## gaseous Al(SH)⁺, doublet, cation of: (sulfanyl)aluminium
ωB97X-D3(BJ) results
Al-S distance: 2.142 Å

## a-InGaZnO₄ model prepared by cooling at 3 K/ps, O atom (neighbours Zn at 2.04 Å (which has 4 O), Zn at 2.07 Å (5 O), In at 2.13 Å (5 O), In at 2.13 Å (6 O); 2.55 Å from the defect) at interstitial H (charge 0; as H on metal; nearest metals Zn at 1.7 Å, In at 2.4 Å, Ga at 2.5 Å, Ga at 2.6 Å and In at 3.0 Å)
HSE06 on r2SCAN geometries results
remark: a learned potential made the glass; this form is never the stable one in HSE06
net s spin on the atom (in its PAW sphere): 0.002 electrons
net p spin on the atom (in its PAW sphere): 0.044 electrons

## MeNH2 adsorbed on Si(100)-(2×1), with one OH and one H on each dimer, and every OH on the same side of the row, associative (non-dissociative) adsorption at 0.85 nm⁻²
r2SCAN+rVV10 results
net Bader charge on the adsorbate: 0.07 e
vacuum level shift on adsorption: -0.12 eV

## alpha-alumina (R3̄c), complex of a C dopant on an O site and a Si dopant on an Al site, charge -3, C1 symmetry, local vibrational mode: the highest of 2, shared by the defect's C and Si
PBEsol at r2SCAN's lattice results
remark: its lab check passed, but had no case like this
harmonic wavenumber: 1102 cm-1